Computed values

Within HSE06 hybrid DFT, an N atom (bonded to 3 Si at 1.67 to 1.73 Å; 4.3 Å from the defect's centre; 3.7 Å into the amorphous Si3N4 from the other interface) at interstitial H (charge -1; 4.6 Å into the amorphous Si3N4 from the interface) in a stack of Si3N4 on Si(001) (remark: one small model of the interface) is found to have a nitrogen partial atomic charge (IAO scheme, ground state) of -1.16 e.
The nearest metal to an H on metal at an O vacancy holding one H (charge +1) in amorphous oxide of In and Ga in the atomic ratio 1:1 was studied in HSE06 on r2SCAN geometries (remark: such values missed their lab check; a learned potential made the glass; some sites include a lasting rearrangement of the glass), where its arithmetic mean of the unsigned ⁷¹Ga quadrupole couplings C_Q (eQV_zz/h) at 17 such gallium sites equals 16.8 MHz, its ⁷¹Ga QCC magnitude (C_Q), min. of 17 sites where the metal is Ga equals 7.4 MHz, its absolute ⁷¹Ga C_Q (highest of 17 sites where that metal is Ga) equals 28.3 MHz, its ⁷¹Ga NMR C_Q magnitude spread (1σ, 17 sites where that atom is Ga) equals 5.6 MHz, its mean absolute ⁷¹Ga quadrupolar coupling constant C_Q for the 10 GaO_3H_1 sites equals 17.1 MHz and its mean absolute ⁷¹Ga quadrupolar coupling constant C_Q for the 7 GaO_4H_1 sites equals 16.4 MHz.
Within DD-r2SCAN, nitrogen at the oxygen position next to a hydrogen interstitial (N<sub>O</sub>–H<sub>i</sub>) in wurtzite ZnO [P6<sub>3</sub>mc, No. 186] (overall spin moment 1 μB when the defect charge is +3, 0 μB when it is +2) (remark: one charge is never the lowest (negative U); the pair isn't bound at some charges) is found to have a transition level ε(+3/+2) measured from the VBM of 0.74 eV and a transition level ε(+3/+2) measured down from the CBM of 2.61 eV.
the gas-phase ion-pair formation e⁻ + Te(OiPr)2 → Te(OiPr)⁻ + OiPr⁺ (rearranged) + e⁻ was studied in r2SCAN-D4//ωB97X-D3(BJ) (remark: not checked against measurements), where its 0 K thermochemical threshold energy equals 6.17 eV.
gaseous ZrCl3Br (name: bromotrichlorozirconium) was studied in G0W0@ωB97X-D3(BJ)//ωB97X-D3(BJ) (remark: not checked against measurements), where its binding energy of occupied level 7 counted down from the HOMO, degenerate levels counted once equals 24.9 eV and its binding energy of occupied level 8 counted down from the HOMO, degenerate levels counted once equals 39.0 eV.
Within DD-PBE0 on HSE06 geometries, carbon at the oxygen position next to yttrium at the zirconium position (C<sub>O</sub>–Y<sub>Zr</sub>) in HfZrO<sub>4</sub> [Pc, No. 7] (polar orthorhombic phase, Hf and Zr in alternate (001) planes, charge +2, spin 1/2, on the O site with 2 Hf and 2 Zr at a mean 2.19 Å, about C1 symmetry, nucleus: C with 2 O at 1.38 to 1.39 Å, 1 Hf at 2.26 Å and 2 Zr at 2.34 to 2.75 Å, part of the defect and with the most spin) is found to have an isotropic ¹³C hyperfine coupling constant of 68.9 MHz, a dipolar part of the ¹³C hyperfine interaction, (A∥ − A<sub>iso</sub>)/2 of 62.3 MHz and an atomic spin population (Voronoi partitioning) of 0.557 electrons.
Within r2SCAN meta-GGA, C on P's site next to C on P's site in zinc-blende InP [F-43m] (charge +2, Cs symmetry, local vibrational mode: the 2nd highest of 5, in a phonon gap) (remark: its lab check passed, but had no case like this) is found to have a harmonic vibrational wavenumber of 249 cm⁻¹, a harmonic vibrational frequency (64-site supercell, single k-point) of 250 cm⁻¹ and a harmonic vibrational frequency with carbon-13 substituted for both of the defect's carbon-12 atoms of 242 cm⁻¹.
Within RPBE//r2SCAN+rVV10, the reaction NH2(surface) + HBr(g) → Br(surface) + NH3(g) on GaN (10-10) slab with every top Ga bonded to one NH<sub>2</sub> and every top N to one H, after swapping 1.0 NH<sub>2</sub>/nm² for Br (cell area 0.99 nm²) (remark: not checked against measurements) is found to have a ΔE<sub>r</sub> averaged over coverage from 0 to this value of -1.08 eV.
Vanadium (V, which isn't a vacancy) on Si's site next to interstitial H in 4H-SiC [P63mc] (4H polytype, charge +2, on the Si site with 4 C at 1.88 to 1.89 Å, atom: Si with 4 C at 1.84 to 1.97 Å and 1 V at 2.52 Å, 2.5 Å from the defect) was studied in r2SCAN ΔSCF (remark: such values missed their lab check; the frozen core may make Si's shifts 10 to 20% too large), where its ΔE<sub>B</sub>(Si 2p) relative to the same site in the perfect lattice equals 1.14 eV, its Si 2p XPS chemical shift vs. the mean of all silicon sites in the defect-free crystal equals 1.15 eV, its initial-state contribution to the Si 2p core-level shift relative to the same site in the perfect crystal equals 1.20 eV and its final-state contribution to the Si 2p core-level shift relative to the same site in the perfect crystal equals -0.06 eV.
Within r2SCAN+rVV10, the reaction O-H* + SiH3(NiPr2) → O-SiH3* + HNiPr2 (first ligand exchange) on hydroxylated bixbyite In2O3(111), with 3.4 bridging OH per nm² (1.78 nm² cell) is found to have a Si-O bond length of the newly formed bond in the product of 1.65 angstrom.
A surface Cu atom (bonded to 9 Cu, and to C and Co of the adsorbate; 0.1 Å above the adsorbate-free surface's top heavy atom; one of 5 alike) beside intact adsorbed dicobalt hexacarbonyl tert-butylacetylene on adsorbate-free Cu(111) (θ = 0.67 nm⁻²) was studied in RPBE ΔSCF on r2SCAN+rVV10 geometries (remark: its lab check passed, but had no case like this; partly dissociated, with a bond stretched by over 18%), where its E<sub>B</sub>(Cu 2p3/2) (E<sub>F</sub> = 0, calibrated to one experimental line) equals 932.94 eV and its copper 2p3/2 core-electron binding energy shift (ΔCEBE) from the same level in the substrate equals 0.13 eV.
Within r2SCAN+rVV10, polar orthorhombic ZrO<sub>2</sub> (space group 29) with cation-site In at 6.25% and compensating O vacancies on 1.56% of the O sublattice ((001)-oriented film at -2% epitaxial strain, biaxial, one Zr<sub>30</sub>In<sub>2</sub>O<sub>63</sub> special quasirandom structure, uniform switching through the t-phase) is found to have a transition-state volume per cation of 33.13 Å3 and a computed energy band gap (at the transition state) of 3.93 eV.
An O atom (of a hydroxyl; neighbours Ga at 1.89 Å (which has 5 O); H at 0.963 Å; 0.96 Å from the defect) at interstitial H (charge -1; as a hydroxyl; nearest metals Ga at 2.4 Å, Zn at 2.7 Å, Ga at 2.8 Å, Ga at 3.0 Å and Ga at 3.0 Å) in amorphous Ga-Zn oxide (Ga:Zn = 2:1) was studied in HSE06 ΔSCF on r2SCAN geometries (remark: a learned potential made the glass; metals trap two of the electrons; without the cell's charged background, about 0.2 eV higher per unit of positive charge), where its O 1s chemical shift in binding energy, referenced to the average of all O sites in the defect-free film equals 0.19 eV.
A C atom (bonded to N and 5 Ta of the surface) of reacted CF (split into C (on N and Ta) and F (on Ta)) on TaN(100) (cubic, clean, distorted) (θ = 0.65 nm⁻²) was studied in RPBE ΔSCF on r2SCAN+rVV10 geometries (remark: its lab check passed, but had no case like this; the thin slab distorts; the surface is metastable, as it has a lower form; the slab is probably too thin, so it may be 0.4 eV off; other products may be lower), where its E<sub>B</sub>(C 1s) (E<sub>F</sub> = 0, calibrated to one experimental line) equals 284.21 eV.
Within LAK ΔSCF on r2SCAN geometries, a Ga atom (neighbours O at 1.81, 1.82, 1.89 and 1.95 Å; nearest metal In at 3.16 Å; 2.56 Å from the defect) at interstitial H (charge +1; as a hydroxyl; nearest metals Ga at 2.4 Å, Ga at 2.5 Å, Ga at 2.6 Å, In at 2.8 Å and Ga at 2.8 Å) in amorphous In-Ga oxide (In:Ga = 1:5) (remark: not checked against measurements; a learned potential made the glass; without the cell's charged background, about 0.2 eV higher per unit of positive charge) is found to have a Ga 2p chemical shift in binding energy, referenced to the average of all Ga sites in the defect-free film of 0.39 eV.
Niobium at the silicon position (Nb<sub>Si</sub>) in Ti<sub>3</sub>SiC<sub>2</sub> [P6<sub>3</sub>/mmc, No. 194] was studied in RPBE on r2SCAN geometries (remark: not checked against measurements), where its solution energy of Nb relative to bulk Nb and bulk Si equals 1.56 eV.